First-principles data

According to r2SCAN, an O atom (bonded to 3 In; 2.58 Å from the defect) at an O vacancy holding one H (charge -1; as H on metal; the missing O was bonded to 1 In, 1 Ga and 1 Zn; nearest metals Ga at 1.4 Å, In at 1.7 Å, Zn at 2.2 Å, Zn at 3.3 Å and In at 3.5 Å) in amorphous InGaZnO4 (remark: not checked against measurements; a learned potential made the glass; metals trap two of the electrons, and in HSE06 such forms are almost never as stable as charge +1; without the cell's charged background, about 0.2 eV higher per unit of positive charge; with the core hole its sign may differ) has an O 1s binding energy shift without final-state effects, relative to the O average in the defect-free film of -0.39 eV and an O 1s binding energy shift in the initial-state approximation, relative to the same atom without the defect of -0.19 eV.